Simulation summary

C$_{10}$H$_8$Cl$_2$Cu$_2$N$_2$ (#2); r2SCAN with spin–orbit coupling; hole-band spin splitting 0.00 meV; spin-splitting parameter α of the valence band 0.00 eV Å; conduction-band spin splitting 0.00 meV; conduction-band spin-splitting constant α 0.00 eV Å
Mg2NH (I41/amd); r2SCAN with spin–orbit coupling; hole-band spin splitting 0.00 meV; spin-splitting parameter α of the valence band 0.00 eV Å; conduction-band spin splitting 0.00 meV; conduction-band spin-splitting constant α 0.00 eV Å
Li$_2$HfTiPt$_2$Ga$_2$ (#115); r2SCAN with spin–orbit coupling; hole-band spin splitting 64 meV; conduction-band spin splitting 0.00 meV
C9H8MgN2O6 (Cc); r2SCAN with spin–orbit coupling; hole-band spin splitting 0.00 meV; conduction-band spin splitting 0.00 meV
SrYScTe$_4$ (#10); r2SCAN with spin–orbit coupling; hole-band spin splitting 0.00 meV; spin-splitting parameter α of the valence band 0.00 eV Å; conduction-band spin splitting 0.00 meV; conduction-band spin-splitting constant α 0.00 eV Å
C$_4$H$_4$BrKN$_2$O$_3$ (#14); r2SCAN with spin–orbit coupling; hole-band spin splitting 0.00 meV; spin-splitting parameter α of the valence band 0.00 eV Å; conduction-band spin splitting 0.00 meV; conduction-band spin-splitting constant α 0.00 eV Å
NaAgCaCl4 (Imma); r2SCAN with spin–orbit coupling; hole-band spin splitting 0.00 meV; spin-splitting parameter α of the valence band 0.00 eV Å; conduction-band spin splitting 0.00 meV; conduction-band spin-splitting constant α 0.00 eV Å
C$_{19}$H$_{16}$N$_4$S (#2); r2SCAN with spin–orbit coupling; hole-band spin splitting 0.00 meV; spin-splitting parameter α of the valence band 0.00 eV Å; conduction-band spin splitting 0.00 meV; conduction-band spin-splitting constant α 0.00 eV Å
Ca$_2$ZnSnF$_8$ (#10); r2SCAN with spin–orbit coupling; hole-band spin splitting 0.00 meV; spin-splitting parameter α of the valence band 0.00 eV Å; conduction-band spin splitting 0.00 meV; conduction-band spin-splitting constant α 0.00 eV Å
CdP$_2$ (#33); r2SCAN with spin–orbit coupling; hole-band spin splitting 0.00 meV; conduction-band spin splitting 10 meV
BaCe$_2$ZnP$_4$ (#63); r2SCAN with spin–orbit coupling; hole-band spin splitting 0.00 meV; spin-splitting parameter α of the valence band 0.00 eV Å; conduction-band spin splitting 0.00 meV; conduction-band spin-splitting constant α 0.00 eV Å
K$_2$AgZnCl$_5$ (#36); r2SCAN with spin–orbit coupling; hole-band spin splitting 15 meV; spin-splitting parameter α of the valence band 0.18 eV Å; conduction-band spin splitting 0.00 meV